Computed values

formula, symmetry, case, measured, theory, remark, result
(110) RhAg3Zn4 surface, P4/mmm, t_film = 6.5 Å, -, PBEsol, -, work function 4.63 eV
Ir3Ni, P-6m2, -, -, HSE06, -, density of states within about 0.2 eV of the Fermi level 0.972 states/eV per atom; mean Fermi velocity 4.782 10⁵ m/s
SnSi5, P3m1, "B substituting for Si (site 1 of 10), 1 in 30", -, PBEsol, -, substitution energy 0.10 eV
Co5Cu3Al2, Pm, -, -, vdW-DF, -, density of states within about 0.4 eV of the Fermi level 1.002 states/eV per atom; spin polarisation near the Fermi level -55.76 %; largest spin moment on one atom 1.578 μB
VCu2, -, "film with its surfaces parallel to the (101) planes, thickness ≈ 10 Å, indexed as {331} in the underlying cubic cell, Ag substituted for the outermost Cu", -, PBEsol+DMFT, -, largest lasting moment of a d shell in the paramagnet 1.117 μB; largest instantaneous moment of a d shell 2.278 μB; mass enhancement of the quasiparticles 1.636
HfN (hafnium mononitride), P6_3/mmc, "(11-20) slab, t_film = 7.9 Å", "bulk HfN (Fm-3m): band gap 0 eV (a metal, no gap)", PBEsol, -, calculated band gap 0.00 eV
IrCo2Ni, -, "film with its surfaces parallel to the (11-20) planes, about 8 Å thick, with platinum in place of the outermost cobalt", -, HISS, "doubtful: the cells may differ in a second way, such as a distortion that only some of them made, so their differences needn't come from the stated change", work function 4.42 eV
NaBaSrO6I, F-43m, -, -, LDA, -, static permittivity 19.4
Li7VN4 (lithium nitridovanadate), P4_2/nmc, -, -, HSE06, -, calculated widest gap near the Fermi level 3.483 eV; calculated gap between filled and empty levels 3.483 eV
Bi2Sb2S3Te3, P2/m, "sheet, 1 layer", -, rVV10, -, energy of formation -0.20 eV/atom
B13C2, R-3m, "N substituting for B (next to 5 B and 1 C), 1 in 52", -, r²SCAN, -, density of states within about 0.4 eV of the Fermi level 0.158 states/eV per atom
(100) Mg2CdZn2S5 surface, I-4m2, t_film = 3.9 Å, -, AM05, -, calculated smallest direct gap 3.011 eV
CrIr2Rh, I-4m2, "neutral V_Rh center, supercell size: 32 atoms, reference: pure elements", -, LDA, -, defect formation energy 2.93 eV
Ti5VGa6, Immm, "(001) surface, 5.8 Å film", -, PBEsol, -, work function 4.15 eV
Y6Li2Cu10Sn3Ge9, P2, far pair, -, vdW-DF2, -, density of states within about 0.4 eV of the Fermi level 0.333 states/eV per atom
(101) RuCuAl4 surface, P4/mmm, t_film = 6.7 Å, -, PBEsol, -, work function 4.35 eV